DFT results

1. gas-phase fragmentation of precursor ion [GeOI₂]⁺ to rearranged product ion [GeOI]⁺ by neutral loss of I: ωB97M-V//ωB97X-D3(BJ) (remark: not checked against measurements) ΔE_diss(0 K) 0.46 eV
2. gas-phase dissociation In(EtCp)Me2⁻ (rearranged) → In(EtCp)Me⁻ (rearranged) + CH3: ωB97M-V//ωB97X-D3(BJ) (remark: not checked against measurements) ΔE_diss(0 K) 1.27 eV
3. gas-phase cleavage of AsCl₂(NCO)⁺ into AsCl₂ and NCO with charge retention on NCO: ωB97M-V//ωB97X-D3(BJ) (remark: not checked against measurements) ΔE_diss(0 K) 4.65 eV
4. gas-phase dissociation AlMe(NMe3)⁺ → Al(NMe3)⁺ + CH3: ωB97M-V//ωB97X-D3(BJ) (remark: not checked against measurements) ΔE_diss(0 K) 1.46 eV
5. the gas-phase dissociation MnOF⁺ → MnO⁺ + F: ωB97M-V//ωB97X-D3(BJ) (remark: not checked against measurements; spin-contaminated) ΔE_diss(0 K) 3.03 eV
6. the gas-phase dissociation Ge(OH)(OtBu)⁺ → Ge(OtBu)⁺ + OH: ωB97M-V//ωB97X-D3(BJ) (remark: not checked against measurements) ΔE_diss(0 K) 1.59 eV
7. the gas-phase dissociation TiHCl⁻ → TiH⁻ + Cl: ωB97M-V//ωB97X-D3(BJ) (remark: not checked against measurements; a ground state's spin is unsure) ΔE_diss(0 K) 5.15 eV
8. gas-phase dissociation MoMeCl3⁻ → MoMeCl2⁻ + Cl: ωB97M-V//ωB97X-D3(BJ) (remark: not checked against measurements) ΔE_diss(0 K) 4.02 eV
9. the gas-phase dissociation GeHEt3⁺ → GeEt3 + H⁺: ωB97M-V//ωB97X-D3(BJ) (remark: not checked against measurements) ΔE_diss(0 K) 8.46 eV
10. gas-phase dissociation Hf(MeCp)2Me⁺ → Hf(MeCp)2 + CH3⁺: ωB97M-V//ωB97X-D3(BJ) (remark: not checked against measurements; a ground state's spin is unsure) ΔE_diss(0 K) 7.69 eV
11. the gas-phase dissociation RhF6⁺ (in loosely held pieces) → RhF5 + F⁺: ωB97M-V//ωB97X-D3(BJ) (remark: not checked against measurements; far from the other functionals) ΔE_diss(0 K) 5.67 eV
12. gas-phase dissociation dmae⁺ (rearranged) → (CH3)2NCH2CH2⁺ (rearranged) + O, parent molecule: 2-dimethylaminoethoxyl radical: ωB97M-V//ωB97X-D3(BJ) (remark: not checked against measurements) ΔE_diss(0 K) 3.86 eV
13. gas-phase dissociation InMe(NiPr2)⁺ → InMe + NiPr2⁺ (rearranged): ωB97M-V//ωB97X-D3(BJ) (remark: not checked against measurements) ΔE_diss(0 K) 0.61 eV
14. unimolecular decomposition MoH₂F₃⁻ → F + MoH₂F₂⁻ in vacuum: ωB97M-V//ωB97X-D3(BJ) (remark: not checked against measurements; a ground state's spin is unsure) ΔE_diss(0 K) 5.13 eV
15. gas-phase dissociation In(C5Me5)Me⁻ (rearranged) → In(C5Me5) + CH3⁻: ωB97M-V//ωB97X-D3(BJ) (remark: not checked against measurements; a structure keeps a stray imaginary mode) ΔE_diss(0 K) 1.93 eV
16. the gas-phase dissociation HfEt(NMe2)⁻ → HfEt + NMe2⁻: ωB97M-V//ωB97X-D3(BJ) (remark: not checked against measurements; more diffuse functions might bind the anion more) ΔE_diss(0 K) 3.58 eV
17. gas-phase dissociation WCl5(PMe3)⁺ → WCl4(PMe3) + Cl⁺: ωB97M-V//ωB97X-D3(BJ) (remark: not checked against measurements; far from the other functionals) ΔE_diss(0 K) 7.56 eV
18. the gas-phase dissociation VO(NH2)3⁻ → VO(NH2)2 + NH2⁻: ωB97M-V//ωB97X-D3(BJ) (remark: not checked against measurements; unsure, as CCSD(T) disagrees) ΔE_diss(0 K) 3.48 eV
19. gas-phase dissociation SiF3(NH3)⁻ (in loosely held pieces) → SiF2(NH3)⁻ (as loosely held pieces) + F: ωB97M-V//ωB97X-D3(BJ) (remark: not checked against measurements) ΔE_diss(0 K) 6.65 eV
20. gas-phase cleavage of Ni(CO)₂(NH₃)⁺ into Ni(CO)₂ and NH₃ with charge retention on NH₃: ωB97M-V//ωB97X-D3(BJ) (remark: not checked against measurements; unsure, as CCSD(T) disagrees; the double hybrid and the other functionals disagree) ΔE_diss(0 K) 4.67 eV
21. gas-phase dissociation Mo(CO)4(SMe2)⁺ → Mo(CO)3(SMe2)⁺ + CO: ωB97M-V//ωB97X-D3(BJ) (remark: not checked against measurements; far from the other functionals) ΔE_diss(0 K) 1.42 eV
22. gas-phase dissociation GeH2(C2H4)⁻ (rearranged) → GeH(C2H4) + H⁻: ωB97M-V//ωB97X-D3(BJ) (remark: not checked against measurements) ΔE_diss(0 K) 2.47 eV
23. the gas-phase dissociation VOF2⁺ → VF2 + O⁺: ωB97M-V//ωB97X-D3(BJ) (remark: not checked against measurements) ΔE_diss(0 K) 8.85 eV
24. dissociation of rearranged RuH₂(PF₃)₂⁺ into RuH(PF₃)₂ and H⁺ in the gas phase: ωB97M-V//ωB97X-D3(BJ) (remark: not checked against measurements) ΔE_diss(0 K) 8.28 eV